Calculated properties

Dy$_{2}$InTe in Cmcm, No. 63 by r2SCAN+rVV10 (remark: 4f moments left out) -> net magnetic moment μ 0.0 μ_B/atom